crystal, space group, method, formation energy [eV per atom]
Hf2ZrNbO8, Amm2, SevenNet-l3i5 (machine-learned potential), -3.1
PbSiAs2, R3m, rVV10, 0.1
Li2AgBr3, C2/m, BLYP, -1.4
SnGeO4, Pnc2, DFT (PBE), -1.6